Calculated properties

- Ca2LaAlN (P4/mmm, #123), neutral Vac_Ca defect, 30-atom host supercell: PBEsol electronic DOS in a window of about ±0.4 eV centered on the Fermi energy 0.758 states/eV per atom
- Ru2Al3 (I4/mmm, #139), substitutional vanadium impurity at the Ru site, 1/10 substitution: LDA (remark: doubtful: it includes the strain energy of another functional's geometry) substitution energy E_sub 1.6 eV
- Hf3NbAl2C2 (P3m1), neutral C-on-Al antisite (next to 6 Al and 6 Hf), 32-atom cell, from the pure elements: rMS-RPBEl (remark: doubtful: it includes the strain energy of another functional's geometry) formation enthalpy 3.4 eV
- CdHgMg4S4Se2 (Pm): PBEsol aggregate compressional wave velocity V_P 4.388 km s⁻¹, speed of sound (shear waves, polycrystal) 2.010 km s⁻¹, Debye temperature (elastic) 232.2 K
- ordered InP0.6Sb0.4 (C2, #5), neutral Vac_In defect (site 3 of 3), 40-atom supercell, referenced to the pure elements: PBEsol (remark: doubtful) formation enthalpy 3.2 eV
- CaPtGe (10-10) (P-62m, #189), d_slab = 6.1 Å: r2SCAN work function Φ 2.5 eV
- YSc2Al3N6 (P-3m1, #164), Cd_Sc defect, 1/8 substitution: revPBE0 (remark: doubtful) net μ_spin per cell 0.500 Bohr magnetons, maximum local spin moment 0.087 Bohr magnetons
- Cu2SiTe3 (Cm, #8), neutral Si_Te defect (next to 2 Cu and 2 Si), 30-atom supercell, referenced to the pure elements: r2SCAN+SOC (remark: doubtful: it includes the strain energy of another functional's geometry) formation enthalpy 1.1 eV
- Sr2CdSb2 (010) (Cmc21, #36), d_slab = 8.8 Å: r2SCAN surface formation energy 0.6 J m-2
- RbNaTlBi (R3m, #160): LDA hole eff. mass (directional harmonic avg.) 0.376 m_e
- LaYSbO2 (I4mm, #107), C_O defect, 1/10 substitution: MACE-MPA-0 (machine-learned potential) substitution energy E_sub 8.1 eV
- ZrTa4Nb3N8 (P3m1), C substituting for N (site 7 of 8), 4.17% C: WC electronic DOS in a window of about ±0.4 eV centered on the Fermi energy 0.279 states/eV per atom
- SnGeSTe (Pm, #6), atomically thin sheet, 1-layer-thick film: HISS calculated bandgap 0.8 eV
- BaSr2Mg (C2/m, #12), Mn_Mg defect, 1/8 substitution: HSE06 (remark: doubtful: it includes the strain energy of another functional's geometry) substitution energy E_sub 0.8 eV
- Mo3Co3Al2 (R32, #155): PBEsol cell volume per atom 13 Å3/atom
- Zn2Cd2STe3 (Cmm2, #35): LDA (remark: doubtful: it includes the strain energy of another functional's geometry) E_f -0.4 eV/atom
- Y4Ga2O (100) (I4/mmm, #139), d_slab = 11.2 Å: HSE06 (remark: doubtful: this k-mesh is coarse for a metal) work function Φ 3.0 eV
- TiCu9 (C2/m, #12): EAM (force field) cell volume per atom 12 Å3/atom
- Co4Pd2Ni (R3m): MACE-MPA-0 (machine-learned potential) E_f 0.1 eV/atom
- Sc3Zr (110) (P4/mmm, #123), d_slab = 11.3 Å: PBEsol electronic DOS in a window of about ±0.2 eV centered on the Fermi energy 1.823 states/eV per atom
- Zr2Pd3Te10 (P-1, #2), neutral Vac_Zr defect, 30-atom supercell, referenced to the pure elements: HSE06 (remark: doubtful: it includes the strain energy of another functional's geometry) formation enthalpy 4.1 eV
- ordered Zr0.5Ti0.5As (11-20) (P-3m1, #164), d_slab = 7.4 Å: HSE06 calculated bandgap 0.0 eV
- LuNiIn (P-62m): r2SCAN E_f -0.5 eV/atom
- TiTaSb (001) (I4/mmm, #139), d_slab = 14.3 Å: r2SCAN+SOC calculated bandgap 0.0 eV